Task: estimate the r²SCAN result for a Mg_Ga-Sc_Ga pair in hexagonal GaN (charge -1, Cs symmetry, local vibrational mode: the 3rd highest of 3, in a phonon gap).
Answer: angle of the mode eigenvector to the crystallographic c axis at the defect's magnesium atom 34 deg